DFT results

PET-OMat-S (machine-learned potential) predicts that CrIr2 in Cmcm has a formation energy of -0.22 eV atom⁻¹.

HSE06 predicts that Ta3Mo in Immm (remark: doubtful: it includes the strain energy of another functional's geometry) has a formation energy of -0.14 eV atom⁻¹.

PET-OMat-S (machine-learned potential) predicts that MoFe4 in I4/mmm has a formation energy of 0.04 eV atom⁻¹.

PBEsol+D3 gives MgCd2Se2Te in Cmc21 (remark: doubtful: it includes the strain energy of another functional's geometry) a formation energy of -0.67 eV atom⁻¹.

PBEsol predicts that AuInSn2 in R3m has a formation energy of -0.08 eV atom⁻¹.

HSE06 predicts that CsRb3Sc4S8 in R3m has a formation energy of -1.90 eV atom⁻¹.

r2SCAN gives Ba4AuPSeS in Pm a formation energy of -1.68 eV atom⁻¹.

SCAN+rVV10 gives W2Pt2AgAu in Imma (remark: doubtful: it includes the strain energy of another functional's geometry) a formation energy of -0.16 eV atom⁻¹.

SevenNet-0 (machine-learned potential) gives Ba4Mg3ZnGe4 in Imm2 a formation energy of -0.50 eV atom⁻¹.

HSE06 gives KHfO3 in C2/c (remark: doubtful: it includes the strain energy of another functional's geometry) a formation energy of -2.66 eV atom⁻¹.

revTPSS gives BaMg2Bi2 in I4/mmm (remark: doubtful: it includes the strain energy of another functional's geometry) a formation energy of -0.64 eV atom⁻¹.

LDA gives Hg6Te5Se in Pm (remark: doubtful: it includes the strain energy of another functional's geometry) a formation energy of -0.12 eV atom⁻¹.